Calculations on a (11-20)-oriented surface of ordered PbSe$_{0.5}$Te$_{0.5}$ [No. 166] (6.7-Å-thick slab) with PBEsol yield an electron work function of 4.45 eV.
Calculations on a sheet of GeSSe (under -1% of biaxial strain in its plane) with LDA (remark: doubtful) yield an electron work function of 6.04 eV.
Calculations on a (001)-oriented surface of fcc cobalt (10.4-Å-thick slab) with PW91 yield an electron work function of 4.27 eV. In the lab, Co (fcc, Fm-3m) shows a work function of 5 eV.
With PBE, we obtain for the (101) surface of L10 NiFe [P4/mmm] (6.2 Å film) an electron work function of 4.82 eV.
With PBE, we obtain for a (0001)-oriented surface of hexagonal close-packed palladium (9.1-Å-thick slab) an electron work function of 5.27 eV. Experiment gives Pd (Fm-3m) a work function of 4.99 eV (Richardson value, thermionic emission).
With LDA, we obtain for a (11-20)-oriented surface of Ti$_{4}$CN$_{3}$ [No. 166] (4.5-Å-thick slab) an electron work function of 3.88 eV.
With PBE, we obtain for a (10-10)-oriented surface of h-zirconium ruthenium phosphide [No. 189] (11.1-Å-thick slab) an electron work function of 3.54 eV.
With PBEsol, we obtain for a (11-20)-oriented surface of RuCo [No. 166] (6.5-Å-thick slab) (remark: not the ground state) an electron work function of 4.62 eV.
Calculations on the (010) surface of Ta2As3P [Cm] (10.0 Å film) with HSEsol yield an electron work function of 4.71 eV.
Calculations on a (11-20)-oriented surface of RhPt [No. 166] (6.8-Å-thick slab) with RPBE yield an electron work function of 4.75 eV.
With r2SCAN, we obtain for a (10-10)-oriented surface of zirconium mononitride (ZrN) [No. 194] (11.0-Å-thick slab) an electron work function of 3.58 eV. Measurements on ZrN (Fm-3m) find a work function of 3.9 eV.
With PBEsol, we obtain for a (110)-oriented surface of TiNbGe$_{4}$ [No. 22] (6.5-Å-thick slab) an electron work function of 4.44 eV.
Calculations on a (001)-oriented film of manganese monoboride (MnB) (~8 Å thick) with LDA yield an electron work function of 5.08 eV.
With PBE, we obtain for the (010) surface of TaTiO4 [Cmmm] (10.2 Å film) an electron work function of 4.24 eV.
Calculations on a (100)-oriented surface of MnP-type palladium monosilicide (11.1-Å-thick slab) with r2SCAN yield an electron work function of 4.93 eV.
Calculations on the (10-10) surface of Re2N [P63/mmc] (9.9 Å film) with revPBE yield an electron work function of 4.82 eV.